With LAK, we obtain for the (10-10) face of wurtzite CdSe (14.8 Å thick layer) (remark: doubtful: it includes the strain energy of another functional's geometry) a surface energy σ of 0.35 J m⁻².